PBEsol predicts that the anatase-type ZrO₂ (110) surface (4.2 Å thick film) has an ionization potential of 5.30 eV.